Calculated properties

Crystal  Symmetry  System  Theory  Result  observed
GeCl2 (germanium(II) chloride)  #62  -  r2SCAN  static permittivity 24.1  -
Pd2BeZn  #123  -  PBEsol  energy of formation -0.60 eV/atom  -
Mg2Sn(CN2)N2  P-3m1  -  r2SCAN  hole mass in the heaviest direction 3.80 mₑ; holes' distance to the next band at their edge 0.39 eV; least vertical distance from the electrons' band to the next, near its edge 1.41 eV; holes' least distance to the next band, among the states near their edge 0.00 eV  -
KBi(CO3)2  #148  -  r2SCAN  energy of formation -1.59 eV/atom  -
Rh2BeSi2  #164  -  r2SCAN  energy of formation -0.63 eV/atom  -
Dy2OS2  #62  temperature: 300, grain: 5  r2SCAN  lattice thermal conductivity in its best direction at 300 K by the Boltzmann equation in r2SCAN 7.00 W/(m K); mean lattice thermal conductivity with one isotope of each element at 300 K by the Boltzmann equation in r2SCAN 4.39 W/(m K); share of the heat-carrying phonons' scattering that is by four-phonon collisions at 300 K by the Boltzmann equation in r2SCAN 5 %; free path beyond which half of the heat is carried at 300 K by the Boltzmann equation in r2SCAN 44.4 nm  -
NaTlS2  #141  -  r2SCAN  density 5.33 g/cm³; energy above competing phases 7 meV/atom; cohesive energy 2.95 eV/atom  -
BaAl2F8  #12  -  PBEsol, harmonic  lowest optical phonon at Γ (negative if imaginary) by PBEsol -23 cm⁻¹; highest phonon at Γ without the LO shift by PBEsol 655 cm⁻¹; lowest phonon among the waves that double the cell (negative if imaginary) by PBEsol -34 cm⁻¹; most imaginary phonon (negative, or 0 if there is none) by PBEsol -34 cm⁻¹; top of the phonon spectrum by PBEsol 757 cm⁻¹  -
ZnBe4S5  #5  -  r2SCAN's bands fitted to HSE06's (with spin-orbit coupling)  band gap of the bands used, in HSE06 with spin-orbit coupling 4.07 eV  -
CsTiReN4  P63  temperature: 300  Boltzmann equation in PET-OMAD, on a structure that the potential relaxed and DFT didn't  mean lattice thermal conductivity at 300 K by the Boltzmann equation in a learned potential 1.64 W/(m K); lattice thermal conductivity in its best direction at 300 K by the Boltzmann equation in a learned potential 2.05 W/(m K); lattice thermal conductivity in its worst direction at 300 K by the Boltzmann equation in a learned potential 1.43 W/(m K); ratio of the best direction's lattice thermal conductivity to the worst's at 300 K by the Boltzmann equation in a learned potential 1.43; mean lattice thermal conductivity with one isotope of each element at 300 K by the Boltzmann equation in a learned potential 1.68 W/(m K); mean width of the phonons, as a share of their frequency, at 300 K by the Boltzmann equation in a learned potential 4.9 %  -
KCu4Te4Se  Immm  -  r2SCAN  net moment 0.00 μB/atom  -
KCu2TaS4  #40  -  r2SCAN+rVV10  density-of-states mass of the electrons 3.66 mₑ; electron mass in the lightest direction 1.02 mₑ; electron mass in the heaviest direction 32.51 mₑ; electrons' distance to the next band at their edge 0.34 eV; density-of-states mass of the holes 2.11 mₑ; hole mass in the lightest direction 0.67 mₑ  -
TiF2 (titanium difluoride)  #225  -  r2SCAN+rVV10  energy of formation -3.25 eV/atom  -
VO(OH)2 (vanadyl hydroxide)  #38  -  r2SCAN+D4  calculated least direct gap 1.36 eV  -
Sr(N3)2  Fddd  -  r2SCAN  static permittivity 6.1  static permittivity = 8.3
BiPtS  #74  -  r2SCAN  energy of formation -0.39 eV/atom  -
SrHgCl4  #121  -  HSE06  calculated band gap 3.71 eV  -
BaSnGe3  #107  -  r2SCAN  volume 25.9 Å³/atom  -
In3GaSn  P21/m  -  r2SCAN  volume 25.3 Å³/atom  -
RhPtPbSb  #156  -  r2SCAN  calculated band gap 0.00 eV  -
Pt2ZrAl  #194  -  r2SCAN  energy of formation -1.24 eV/atom  -
ScTi3As2  #107  -  r2SCAN  calculated band gap 0.00 eV  -
YNbP  Pnma  -  r2SCAN  share of sunlight that a flat surface absorbs 50 %; plasmonic quality −ε1/ε2 at 633 nm 0.00; reflectance at 633 nm 50 %; contrast of the reflectance between polarisations at 633 nm 2 points; ratio of the second-greatest to the greatest of the three principal plasma energies 0.84  -
Pb2GaNbO6  Cmc21  no spin  r2SCAN  calculated least direct gap 3.09 eV  -